Formula, Symmetry, System, Functional, Remark, Result
W2Mo2BP, P21, "+1.5% [100] uniaxial strain, lateral dimensions fixed", r2SCAN, -, mean distance to the nearest neighbour 2.290 Å; shortest distance from W to its first shell of neighbours 2.256 Å; longest distance from W to its first shell of neighbours 2.442 Å
ScInGaN3, P3m1, "+2.25% [1-100] uniaxial strain, lateral dimensions fixed", PBE, -, mean distance to the nearest neighbour 2.059 Å; shortest distance from In to its first shell of neighbours 2.151 Å; longest distance from In to its first shell of neighbours 2.205 Å
BiTe, R-3m, "+1% (0001) biaxial strain, out-of-plane dimension fixed", PBE, -, mean distance to the nearest neighbour 3.275 Å; shortest distance from Bi to its first shell of neighbours 3.275 Å; longest distance from Bi to its first shell of neighbours 3.275 Å
Ag2SnSi, Pmn21, in the unit cell of Pt2SnSi, r2SCAN, -, mean distance to the nearest neighbour 2.594 Å; mean distance from the Ag site to its 9 nearest neighbours 2.724 Å
Ni2GeSi, Pmc21, "+2.4% (001) biaxial strain, out-of-plane dimension fixed", PBEsol, -, mean distance to the nearest neighbour 2.316 Å; shortest distance from Ni to its first shell of neighbours 2.292 Å; longest distance from Ni to its first shell of neighbours 2.823 Å
MgAg3, P63/mmc, on the lattice of MgCd3, PBE, -, mean distance to the nearest neighbour 3.125 Å; mean distance from the Ag site to its 12 nearest neighbours 3.141 Å
CaVSi, P4/nmm, in the unit cell of CaMnSi, PBEsol, -, mean distance to the nearest neighbour 2.653 Å; mean distance from the V site to its 4 nearest neighbours 2.513 Å
LaCrGe2, Cmcm, strained +1.12% in shear between [100] and [001], PBEsol, -, mean distance to the nearest neighbour 2.662 Å; shortest distance from Cr to its first shell of neighbours 2.448 Å; longest distance from Cr to its first shell of neighbours 2.480 Å
NiPS3, C2/m, "+3.6% [010] uniaxial strain, lateral dimensions fixed", PBE+D3(BJ), not the ground state, mean distance to the nearest neighbour 2.129 Å; shortest distance from S to its first shell of neighbours 2.053 Å; longest distance from S to its first shell of neighbours 2.062 Å
ZrTi3O8, P-4m2, "+3% [001] uniaxial strain, lateral dimensions fixed", PBE, -, mean distance to the nearest neighbour 1.994 Å; shortest distance from Zr to its first shell of neighbours 2.038 Å; longest distance from Zr to its first shell of neighbours 2.244 Å
In4Ga4S3Se5, P3m1, strained +2.25% in shear between [1-100] and [0001], PBE+D3(BJ), -, mean distance to the nearest neighbour 2.522 Å; shortest distance from Se to its first shell of neighbours 2.490 Å; longest distance from Se to its first shell of neighbours 2.619 Å
In3GaAl2Sb6, P3m1, "-1.5% biaxial strain in the (11-20) plane, other dimensions held", PBEsol, -, mean distance to the nearest neighbour 2.675 Å; shortest distance from Al to its first shell of neighbours 2.626 Å; longest distance from Al to its first shell of neighbours 2.686 Å
Zr3N4, I-43d, -, PBEsol, -, mean distance to the nearest neighbour 2.058 Å; lattice constant a 7.562 Å; mean distance from the Zr site to its 4 nearest neighbours 2.058 Å
KMgBi, P4/nmm, strained +2.25% in shear between [100] and [001], PBE, -, mean distance to the nearest neighbour 3.233 Å; shortest distance from Bi to its first shell of neighbours 3.013 Å; longest distance from Bi to its first shell of neighbours 3.027 Å
Sc4InN5, I4/mmm, "+3% uniaxial strain along [110], other dimensions held", PBEsol, -, mean distance to the nearest neighbour 2.222 Å; shortest distance from Sc to its first shell of neighbours 2.197 Å; longest distance from Sc to its first shell of neighbours 2.320 Å
Ba2PbSnO6, Cmmm, in the unit cell of Ba2TiSnO6, PBEsol, -, mean distance to the nearest neighbour 2.185 Å; mean distance from the Pb site to its 4 nearest neighbours 2.052 Å
Ge2N2O, Cmc21, in the unit cell of Ti2N2O, PBEsol, -, mean distance to the nearest neighbour 1.847 Å; mean distance from the Ge site to its 4 nearest neighbours 1.878 Å
Zr2TiSiO8, I-4m2, "+2% (001) biaxial strain, out-of-plane dimension fixed", PBE, -, mean distance to the nearest neighbour 1.816 Å; shortest distance from O to its first shell of neighbours 1.661 Å; longest distance from O to its first shell of neighbours 1.816 Å
TiRuIrAl, P4mm, "+2% [110] uniaxial strain, lateral dimensions fixed", PBEsol, -, mean distance to the nearest neighbour 2.602 Å; shortest distance from Al to its first shell of neighbours 2.608 Å; longest distance from Al to its first shell of neighbours 3.071 Å
Pb2ZrHfO6, P4mm, in the unit cell of Pb2ZrTiO6, PBE, -, mean distance to the nearest neighbour 2.111 Å; mean distance from the Hf site to its first shell of neighbours 1.955 Å
Sr10As5ClBr4, R-3m, in the unit cell of Ba10As5ClBr4, PBEsol, -, mean distance to the nearest neighbour 3.249 Å; mean distance from the Sr site to its 6 nearest neighbours 3.351 Å
Ga2PBi, R3m, "-3% uniaxial strain along [0001], other dimensions held", PBE, -, mean distance to the nearest neighbour 2.466 Å; shortest distance from Ga to its first shell of neighbours 2.347 Å; longest distance from Ga to its first shell of neighbours 2.734 Å
zincblende GaSb, F-43m, in the unit cell of AlSb, PBE, -, mean distance to the nearest neighbour 2.699 Å; mean distance from the Ga site to its 4 nearest neighbours 2.699 Å
MgGeN2, R3m, "+1.6% (0001) biaxial strain, out-of-plane dimension fixed", PBEsol, -, mean distance to the nearest neighbour 1.891 Å; shortest distance from Mg to its first shell of neighbours 2.013 Å; longest distance from Mg to its first shell of neighbours 2.158 Å
Nb5VN3, Cm, "+1.5% biaxial strain in the (001) plane, other dimensions held", PBE, -, mean distance to the nearest neighbour 2.125 Å; shortest distance from Nb to its first shell of neighbours 2.148 Å; longest distance from Nb to its first shell of neighbours 2.229 Å
Co2IrNiAs2, P-62m, "+2% biaxial strain in the (0001) plane, other dimensions held", PBE, -, mean distance to the nearest neighbour 2.415 Å; shortest distance from Co to its first shell of neighbours 2.466 Å; longest distance from Co to its first shell of neighbours 2.975 Å
InBNP, P3m1, in the unit cell of GaBNP, PBE, -, mean distance to the nearest neighbour 1.753 Å; mean distance from the In site to its 3 nearest neighbours 2.063 Å
NbAs2, C2/m, strained +4.5% in shear between [010] and [100], LDA, -, mean distance to the nearest neighbour 2.571 Å; shortest distance from Nb to its first shell of neighbours 2.626 Å; longest distance from Nb to its first shell of neighbours 3.348 Å
InB2N3, Cm, strained +3% in shear between [100] and [010], PBE, -, mean distance to the nearest neighbour 1.568 Å; shortest distance from B to its first shell of neighbours 1.443 Å; longest distance from B to its first shell of neighbours 1.527 Å
face-centered cubic Au, -, "+1.6% [001] uniaxial strain, lateral dimensions fixed", PBEsol, -, mean distance to the nearest neighbour 2.886 Å; shortest distance from Au to its first shell of neighbours 2.886 Å; longest distance from Au to its first shell of neighbours 2.909 Å
NaO3Br, P213, in the unit cell of NaO3Cl, PBEsol, -, mean distance to the nearest neighbour 1.815 Å; mean distance from the Br site to its 3 nearest neighbours 1.680 Å
In5P4As, R3m, strained +2.25% in shear between [0001] and [1-100], r2SCAN, -, mean distance to the nearest neighbour 2.563 Å; shortest distance from As to its first shell of neighbours 2.602 Å; longest distance from As to its first shell of neighbours 2.638 Å